DFT results

compound & symmetry & system & functional & remark & surface energy [J/m2] \\
\hline
InF$_3$(11-23) slab & R-3c & - & r²SCAN & - & 0.7 \\
Fe$_{13}$Ir$_3$(211) slab & P4/mmm & - & r²SCAN & - & 2.7 \\
FeAu & P4/mmm & (101) surface & r²SCAN & - & 1.3 \\
NbNi$_4$(105) slab & Imma & ISPIN = 1 & r²SCAN & - & 2.3 \\
Zr$_2$Ru$_5$SiB$_2$(211) slab & P4/mbm & - & r²SCAN & - & 2.7 \\
Sc2MgN & P63/mmc & (0001) surface & r²SCAN & - & 1.1 \\
CaGa(0001) slab & R-3m & - & r²SCAN & - & 0.4 \\
BiSb$_3$Te$_3$S$_3$(20-1) slab & Cm & - & r2SCAN+rVV10 & - & 0.3 \\
AgMgGaSe$_3$(011) slab & C222$_1$ & - & r2SCAN+rVV10 & - & 0.5 \\
beta-Ta$_3$Ge(100) slab & - & - & r²SCAN & - & 2.6 \\
MnCoGe(11-20) slab & P6$_3$mc & - & r²SCAN & perhaps lowered by a distortion & 1.6 \\
SrInReO$_6$(11-24) slab & P-31c & - & r²SCAN & - & 0.7 \\
La$_4$CoSn$_8$(112) slab & Pmm2 & - & r²SCAN & - & 0.8 \\
NdNiAl & P-62m & (11-20) surface, no spin & r²SCAN & - & 1.3 \\
Ta$_7$Mo$_5$(201) slab & Cmmm & - & r²SCAN & - & 2.8 \\
GeSiSe$_4$(112) slab & I-4 & - & r²SCAN & - & 0.5 \\